Calculated properties

TaMo₃S₄Se₄ (Pm), two-dimensional (2D) nanosheet, 1 layer
functional: rVV10
formation energy per atom: -0.7 eV per atom

BaSr₅O₆ (C2/m), (010) surface plane, 5.5 Å film
functional: r2SCAN meta-GGA
electron affinity χ: 1.6 eV

AgGaP2Se6 (P-31c), sheet, 1 layer
functional: HSE12
theoretical minimum direct energy gap: 2.326 eV
experimental value: bulk AgGaP2Se6 (α, orthorhombic, Pbca): band gap 2.6 eV

Hf₅In₃ (Cmmm)
functional: r2SCAN meta-GGA
electronic DOS in a window of about ±0.4 eV centered on the Fermi energy: 0.749 states/eV per atom

Nb₁₄WPt (Cmmm), neutral C interstitial defect (Cᵢ), 32-atom cell, from the pure elements
functional: PET-OMAD-S (machine-learned potential)
defect formation enthalpy ΔH_f: -0.4 eV

Ti5NbCN5 (P3m1), neutral N vacancy (site 5 of 5), 48-atom cell, from the pure elements
functional: HSE06 hybrid DFT
remark: doubtful: it includes the strain energy of another functional's geometry
defect formation enthalpy ΔH_f: 2.7 eV

La₂AgCu, (110) surface slab, about 8 Å thick
functional: DFT (PBEsol)
lattice constant a: 5.219 Å
b lattice parameter: 7.207 Å
mean nearest-neighbour (NN) spacing: 3.047 Å
vertical height h between the lowest and highest atoms: 5.231 Å

Ti₅Co₆Cu (C2/m)
functional: DFT-LDA
electronic DOS in a window of about ±0.4 eV centered on the Fermi energy: 0.936 states/eV per atom

AgZn4In (F-43m)
functional: OFR2
remark: doubtful
electronic DOS in a window of about ±0.4 eV centered on the Fermi energy: 0.358 states/eV per atom

WRu₂Zn (P4/mmm), (110) surface plane, 8.6 Å film
functional: optB88-vdW
work function Φ: 5.1 eV

YPd2Al3 (P6/mmm), neutral Y vacancy, 54-atom cell, from the pure elements
functional: HSE06 hybrid DFT
remark: doubtful: it includes the strain energy of another functional's geometry
defect formation enthalpy ΔH_f: 5.1 eV

IrRh₂Co₅ (I4/mmm)
functional: DFT (PBEsol)
net spin moment: 1.0 Bohr magnetons per atom

Sc₈MgZn₃Ga₄ (Pm3̄m)
functional: PET-OMat-S (machine-learned potential)
bulk modulus K: 73 GPa

Sc₂TiAs₃ (I4/mmm), (110) surface plane, 8.0 Å film
functional: DFT (PBEsol)
work function Φ: 4.0 eV

TaWV2S8 (P3m1), neutral S vacancy (site 6 of 8), 36-atom cell
functional: MVS
electronic DOS in a window of about ±0.4 eV centered on the Fermi energy: 0.365 states/eV per atom
electron spin polarization in an energy window around E_F: -9.22 %
net spin magnetic moment per cell: 5.653 Bohr magnetons
maximum local spin moment: 0.940 Bohr magnetons

Zr₃Fe (P4/mmm), (110) surface plane, 6.8 Å film
functional: DFT (PBEsol)
mean nearest-neighbour (NN) spacing: 2.720 Å
distance between the top and bottom atomic planes of the slab: 4.441 Å
minimum atomic pair distance r_min: 2.561 Å